DFT results

DFT (r2SCAN) gives Co4Pt5Zn in P4/mmm a cell volume per atom of 14 Å^3/atom.
DFT (PBEsol) predicts that monoclinic Ni6Pd in C2/m, no. 12 has a cell volume per atom of 11 Å^3/atom.
SevenNet-l3i5 (machine-learned potential) predicts that Cd4ZnSeTe4 in R3m has a lowest optical-branch frequency at the BZ center (negative for an imaginary mode) of 21.02 cm-1.
DFT (PBEsol) predicts that orthorhombic Sn2Pd5Ag5 in Pmmm, no. 47 has a cell volume per atom of 16 Å^3/atom.
DFT (PBEsol) predicts that tetragonal CrIn2O6 in I-42m, no. 121 has a harmonic mean of the directional hole effective masses of 1.811 mₑ, a Voigt–Reuss–Hill shear modulus of 46.99 GPa, a Young's modulus (Voigt–Reuss–Hill average) of 127.5 GPa, a C11 of 197.8 GPa and a C12 of 134.7 GPa.
DFT (r2SCAN) predicts that cubic Al2Si2O7 in Fd-3m, no. 227 has a lowest optical-branch frequency at the BZ center (negative for an imaginary mode) of -206.2 cm-1.
PET-OMAD-S (machine-learned potential) predicts that Pb4CdTe5 in I4/mmm (+2% biaxial strain in the (001) plane, other dimensions held) has an energy relative to the unstrained structure of 8.418 meV/atom and an average in-plane stress (tensile positive) of 1.980 GPa.
DFT (r2SCAN) gives orthorhombic Ni4ZrHf2Ge2Si2 in Immm, no. 71 an E_f of -0.8 eV per atom.
PET-OMat-S (machine-learned potential) gives tetragonal Al8Co in I4/mmm, no. 139 (remark: doubtful: the cell is unstable against strain in DFT) a C44 of 16.16 GPa, a Poisson's ratio (Voigt–Reuss–Hill average) of 0.393, a polycrystalline longitudinal sound velocity of 6.081 km s⁻¹, a transverse wave speed c_T in a polycrystalline solid of 2.550 km s⁻¹ and a Debye temperature (elastic) of 346.5 K.
DFT (PBEsol) gives V7Ag in Im-3m a lowest optical-branch frequency at the BZ center (negative for an imaginary mode) of 105.0 cm-1.
DFT (PBEsol) gives orthorhombic MgLi2Cl4 in Cmmm, no. 65 (same cell size and shape as Li2MgBr4) an electron effective mass of 0.43 mₑ.
r2SCAN+rVV10 gives tetragonal Ru5CrSi4 in P4/mmm, no. 123 (remark: not the ground state) a magnetic moment per atom of 0.3 μ_B/atom.
N12 predicts that trigonal Al2In4NAs5 in P3m1, no. 156 ((0001) plane strained biaxially by -3%) has an energy relative to the unstrained structure of 19.21 meV/atom and an average in-plane stress (tensile positive) of -4.291 GPa.
DFT (r2SCAN) predicts that MnNi6Zn in P-6m2 has a lattice parameter along the a axis of 5.034 Å, a unit cell dimension c of 4.075 Å, a mass density of 8.772 g/cc and a ⟨d_NN⟩ of 2.483 Å.
PET-OMAD-S (machine-learned potential) predicts that orthorhombic Ru4Zr2NbGe2Si2 in Immm, no. 71 has a lowest optical-branch frequency at the BZ center (negative for an imaginary mode) of 101.1 cm-1.
hybrid DFT (HSE06) gives trigonal In2Hg2MgSr in P-3m1, no. 164 a density of states within about 0.2 eV of the Fermi energy of 0.390 states/eV per atom.